Compound & Symmetry & Method & Result \\
\hline
TaGa2 & Cmcm & r2SCAN meta-GGA & tantalum electric field gradient (V$_{zz}$) -12.7 ×10²¹ V/m²; Ta-site field-gradient asymmetry parameter 0.81; magnitude of e²qQ/h at the Ta site 975 MHz; highest-frequency Ta NQR line 194 MHz \\
Fe$_5$P$_6$TeO$_{24}$ & P1 & r²SCAN+U & tellurium electric field gradient (V$_{zz}$) -4.72 ×10²¹ V/m²; Te-site field-gradient asymmetry parameter 0.24 \\